Formula; Symmetry; Method; Remark; Result; observed
aluminum nitride (AlN); #136; PET-OMAD-S (machine-learned potential); -; "vt (polycrystal) 5.429 km s⁻¹; Debye characteristic temperature from elastic data 812.7 K"; AlN (P63mc): transverse speed of sound = 6360 m/s, Debye temperature = 1150 K (298 K)
InGaN2; P3m1; r2SCAN meta-GGA; -; volume per atom 13.5 Å³/atom; -
barium gallium germanide (BaGa2Ge2); #139; PET-OMat-S (machine-learned potential); -; volume per atom 24.3 Å³/atom; -
Li4Ge4As3P; #160; HSE06 hybrid DFT; -; theoretical energy band gap 0.44 eV; -
Ti6PtAs2; P-62m; r2SCAN meta-GGA; -; volume per atom 16.3 Å³/atom; -
HgCd3ZnTe5; R3m; r2SCAN meta-GGA; -; hole effective mass (harmonic mean over directions) 0.164 m₀; -
titanium nitride (Ti4N3); #139; OFR2; doubtful: it includes the strain energy of another functional's geometry; enthalpy of formation -1.77 eV per atom; -
scandium germanide (ScGe); #63; r2SCAN meta-GGA; -; distance from Sc to its farthest first-shell neighbor 3.037 Å; -